[r2SCAN + SOC] Li₂Tl(CO₃)(PO₄) (P2₁/m): valence spin splitting = 0.00 meV, valence spin splitting coefficient α = 0.00 eV Å, conduction spin splitting = 0.00 meV, conduction spin splitting coefficient α = 0.00 eV Å
[r2SCAN + SOC] CsCdInCl6 (P312): valence spin splitting = 25 meV, valence spin splitting coefficient α = 0.12 eV Å, conduction spin splitting = 0.00 meV
[r2SCAN + SOC] PbCu(HF₂)F₄ (P1̄): valence spin splitting = 0.00 meV, valence spin splitting coefficient α = 0.00 eV Å, conduction spin splitting = 0.00 meV, conduction spin splitting coefficient α = 0.00 eV Å
[r2SCAN + SOC] Ta2Ru3Ge2 (R3m): valence spin splitting = 17 meV, conduction spin splitting = 0.00 meV, conduction spin splitting coefficient α = 0.13 eV Å
[r2SCAN + SOC] CsPaF₆ (R3̄): valence spin splitting = 0.00 meV, valence spin splitting coefficient α = 0.00 eV Å, conduction spin splitting = 0.00 meV, conduction spin splitting coefficient α = 0.00 eV Å
[r2SCAN + SOC] KLi₂AcBi₂ (P3̄m1): valence spin splitting = 0.00 meV, valence spin splitting coefficient α = 0.00 eV Å, conduction spin splitting = 0.00 meV, conduction spin splitting coefficient α = 0.00 eV Å
[r2SCAN + SOC] C₇H₈OS₂ (Pca2₁): valence spin splitting = 0.00 meV, conduction spin splitting = 0.00 meV
[r2SCAN + SOC] In2Te3 (I41md): valence spin splitting = 0.00 meV, conduction spin splitting = 0.00 meV, conduction spin splitting coefficient α = 0.16 eV Å
[r2SCAN + SOC] C₈H₆Cd₂I₄N₄ (P2₁/c): valence spin splitting = 0.00 meV, valence spin splitting coefficient α = 0.00 eV Å, conduction spin splitting = 0.00 meV, conduction spin splitting coefficient α = 0.00 eV Å
[r2SCAN + SOC] sinhalite (MgAlBO₄): valence spin splitting = 0.00 meV, valence spin splitting coefficient α = 0.00 eV Å, conduction spin splitting = 0.00 meV, conduction spin splitting coefficient α = 0.00 eV Å
[r2SCAN + SOC] C₁₅H₁₀KNO₅ (P2₁): valence spin splitting = 1 meV, conduction spin splitting = 0.00 meV
[r2SCAN + SOC] ordered In₀.₅Al₀.₅S (C2/m): valence spin splitting = 0.00 meV, valence spin splitting coefficient α = 0.00 eV Å, conduction spin splitting = 0.00 meV, conduction spin splitting coefficient α = 0.00 eV Å